Calculated properties

With GGA-PBE, we obtain for the C1 In2 O1(112̄0) surface [R3m] (3.7 Å thick) an average nearest-neighbour interatomic distance of 2.114 Å, a slab thickness d between the centres of the outermost atoms of 2.488 Å and a closest atom–atom distance of 2.092 Å.

Calculations on the P1 Ru2 Sb1(010) surface [Pmn2₁] (19.4 Å thick) with GGA-PBE yield an average nearest-neighbour interatomic distance of 2.442 Å, a slab thickness d between the centres of the outermost atoms of 18.69 Å and a closest atom–atom distance of 2.311 Å.

Calculations on the Li5 Na1 P2(112̄0) surface [P3m1] (4.3 Å thick) with GGA-PBEsol yield an average nearest-neighbour interatomic distance of 2.468 Å, a slab thickness d between the centres of the outermost atoms of 3.337 Å and a closest atom–atom distance of 2.315 Å.

Calculations on the Ga1 In1 P2(112̄0) surface [P3m1] (8.0 Å thick) with GGA-PBEsol yield an average nearest-neighbour interatomic distance of 2.377 Å, a slab thickness d between the centres of the outermost atoms of 6.669 Å and a closest atom–atom distance of 2.302 Å.

With GGA-PBEsol, we obtain for the Pt2Mo-type VNi₂(001) surface (11.3 Å thick) an average nearest-neighbour interatomic distance of 2.478 Å, a slab thickness d between the centres of the outermost atoms of 9.924 Å and a closest atom–atom distance of 2.476 Å.

Calculations on the (110) surface of BN [F-43m] (6.4 Å film) with GGA-PBE yield an average nearest-neighbour interatomic distance of 1.512 Å, a slab thickness d between the centres of the outermost atoms of 5.125 Å and a closest atom–atom distance of 1.459 Å.

With GGA-PBEsol, we obtain for the (11-20) surface of Li4PCl [R-3m] (4.2 Å film) an average nearest-neighbour interatomic distance of 2.350 Å, a slab thickness d between the centres of the outermost atoms of 2.044 Å and a closest atom–atom distance of 2.330 Å.

Calculations on the Cr1 Cu1 Fe1 Ni1(110) surface [P4mm] (3.4 Å thick) with GGA-PBEsol yield an average nearest-neighbour interatomic distance of 2.342 Å, a slab thickness d between the centres of the outermost atoms of 1.715 Å and a closest atom–atom distance of 2.201 Å.

Calculations on the In2 N5 Sc3(100) surface [C2/m] (13.8 Å thick) with GGA-PBEsol yield an average nearest-neighbour interatomic distance of 2.178 Å, a slab thickness d between the centres of the outermost atoms of 12.66 Å and a closest atom–atom distance of 1.997 Å.

Calculations on the (100) surface of marcasite-type FeSe2 [Pnnm] (4.7 Å film) with DFT-LDA (remark: doubtful) yield an average nearest-neighbour interatomic distance of 2.196 Å, a slab thickness d between the centres of the outermost atoms of 4.505 Å and a closest atom–atom distance of 2.178 Å.

With DFT-LDA, we obtain for the Bi3 S2 Sb1 Te4(010) surface [Cm] (4.2 Å thick) an average nearest-neighbour interatomic distance of 2.650 Å, a slab thickness d between the centres of the outermost atoms of 4.056 Å and a closest atom–atom distance of 2.452 Å.

Calculations on a film, in (110) orientation, of Co1 Fe1 (thickness ≈ 8 Å, Ga substituted for the outermost Fe) with GGA-PBEsol yield an average nearest-neighbour interatomic distance of 2.377 Å, a distance between the outermost atomic planes of 6.179 Å and a nearest-neighbor distance between a substituted site and the rest of the film of 2.437 Å.

Calculations on the theta-TaN(112̄0) surface (4.4 Å thick) with r²SCAN yield an average nearest-neighbour interatomic distance of 2.114 Å, a slab thickness d between the centres of the outermost atoms of 2.797 Å and a closest atom–atom distance of 2.069 Å.

Calculations on the Al2 Li1 Rh1(110) surface [Fm3̄m] (12.7 Å thick) with GGA-PBEsol yield an average nearest-neighbour interatomic distance of 2.540 Å, a slab thickness d between the centres of the outermost atoms of 11.46 Å and a closest atom–atom distance of 2.470 Å.

With GGA-PBE, we obtain for a film, in (101̄0) orientation, of Cd1 Te1 (thickness ≈ 12 Å, S substituted for the outermost Te) an average nearest-neighbour interatomic distance of 2.684 Å, a distance between the outermost atomic planes of 8.800 Å and a nearest-neighbor distance between a substituted site and the rest of the film of 2.458 Å.

With GGA-PBEsol, we obtain for the (11-20) surface of In2Al3Sb5 [R3m] (4.5 Å film) an average nearest-neighbour interatomic distance of 2.658 Å, a slab thickness d between the centres of the outermost atoms of 3.056 Å and a closest atom–atom distance of 2.617 Å.

With GGA-PBEsol, we obtain for the Ag1 In1 Sn1(010) surface [Amm2] (3.5 Å thick) an average nearest-neighbour interatomic distance of 2.790 Å, a slab thickness d between the centres of the outermost atoms of 3.856 Å and a closest atom–atom distance of 2.783 Å.

With GGA-PBEsol, we obtain for the Pb6 S5 Se1(100) surface [C2/m] (6.3 Å thick) an average nearest-neighbour interatomic distance of 2.857 Å, a slab thickness d between the centres of the outermost atoms of 4.013 Å and a closest atom–atom distance of 2.837 Å.

Calculations on the Fe2 Mn1(001) surface [I4/mmm] (10.6 Å thick) with GGA-PBEsol (remark: doubtful) yield an average nearest-neighbour interatomic distance of 2.425 Å, a slab thickness d between the centres of the outermost atoms of 8.741 Å and a closest atom–atom distance of 2.424 Å.

With GGA-PBE, we obtain for the Al1 Ga1 N3 Y1(100) surface [P2₁] (15.3 Å thick) an average nearest-neighbour interatomic distance of 1.953 Å, a slab thickness d between the centres of the outermost atoms of 13.75 Å and a closest atom–atom distance of 1.819 Å.

With GGA-PBE, we obtain for the (010) surface of TiNbAl6 [C2/m] (3.8 Å film) an average nearest-neighbour interatomic distance of 2.665 Å, a slab thickness d between the centres of the outermost atoms of 2.118 Å and a closest atom–atom distance of 2.617 Å.

With DFT-LDA, we obtain for the D023 HfAl₃(100) surface [I4/mmm] (7.9 Å thick) an average nearest-neighbour interatomic distance of 2.779 Å, a slab thickness d between the centres of the outermost atoms of 6.159 Å and a closest atom–atom distance of 2.746 Å.

With GGA-PBE, we obtain for the As1 Ni2 P1 S2(001) surface [P2₁] (16.9 Å thick) an average nearest-neighbour interatomic distance of 2.250 Å, a slab thickness d between the centres of the outermost atoms of 15.53 Å and a closest atom–atom distance of 2.142 Å.

With GGA-PBE, we obtain for the Cl1 Cs1 O3(100) surface [Pmn2₁] (16.4 Å thick) an average nearest-neighbour interatomic distance of 1.850 Å, a slab thickness d between the centres of the outermost atoms of 15.18 Å and a closest atom–atom distance of 1.506 Å.